Calculated properties

rVV10 gives Au substituting for Hf in HfSe3 (P21/m) (1 in 8) a DOS near EF (about ±0.4 eV) of 0.259 states/eV per atom. HSE06+D3(BJ) predicts that a neutral copper monovacancy (V(Cu)) in monoclinic CuI2O6 (P21/m, no. 11) (vs. pure elements, 36 atoms/cell) (remark: doubtful: it includes the strain energy of another functional's geometry) has a ΔEf of 5.3 eV.